Calculated properties

Compound & Case & Theory & Remark & Result \\
\hline
a free-standing (112) film of 8 cation layers cut from tetragonal (P42/nmc) Hf0.5Zr0.5O2 & indexed on a 3.6 × 3.6 × 5.2 Å cell, Hf and Zr in alternate planes, with 1 × (O replaced by NH) on each face per 37 Å² cell & r2SCAN+rVV10 & not checked against measurements; it may have no barrier to the lower form; sensitive to the arrangement of H; only metastable; the k-mesh can miss a band edge & electron affinity (EA) from the bulk conduction band minimum, higher-vacuum-level face 2.42 eV; electron affinity measured from the bulk E_C to the lower of the two surface vacuum levels 1.72 eV \\
unsupported (010) nanosheet comprising 6 cationic layers of m-HfO2 (P21/c) & O → NH substitution, 2 per 26 Å² on each side & r2SCAN+rVV10 & not checked against measurements; sensitive to the arrangement of H; the k-mesh can miss a band edge & bulk-referenced electron affinity (average of the two surfaces) 1.24 eV \\
a free-standing (111) film of 5 cation layers cut from polar orthorhombic (Pca21) ZrO2 & polar axis c, with 3 NH3 taken up on each face per 46 Å² cell & r2SCAN+rVV10 & not checked against measurements; sensitive to the arrangement of H; the k-mesh can miss a band edge & bulk-based EA of the positively polarized surface -0.41 eV; electron affinity from the bulk CBM at the negative polar surface 0.90 eV \\